{"compound": "MgLiBi", "space_group": "P4/nmm", "method": "r2SCAN", "formation energy per atom [eV atom⁻¹]": -0.5}
{"compound": "CdZn3O4", "space_group": "P3m1", "method": "PBEsol", "formation energy per atom [eV atom⁻¹]": -1.3}
{"compound": "TaNbCN", "space_group": "P3m1", "method": "PET-OMat-S (machine-learned potential)", "formation energy per atom [eV atom⁻¹]": -0.6}
{"compound": "Y₂AsPSe₈", "space_group": "I-4m2", "method": "PBEsol", "formation energy per atom [eV atom⁻¹]": -0.7}